* C (carbon) [Fd3̄m], substitutional manganese impurity, spin-1/2 center with net charge 0 and nearly D2d geometry: DD-PBE0 on HSE06 geometries total spin-up minus spin-down population of the C atoms -0.04 electrons, total spin-up minus spin-down population of the Mn atoms 1.04 electrons